Computed values

Compound & Space group & Method & Remark & Energy of mixing from SrCaSn2Te4 and SrCaSn2S4 in the P2/m structure [meV/atom] \\
\hline
monoclinic Ca1 S2 Sn2 Sr1 Te2 & P2/m, #10 & HSE & doubtful: the cell and its end members may not have kept one structure & 115.4 \\